Calculated properties

Formula & Symmetry & Functional & Volume [Å³ per atom] \\
\hline
ZrZnAl2 & P4/mmm & PBEsol & 16 \\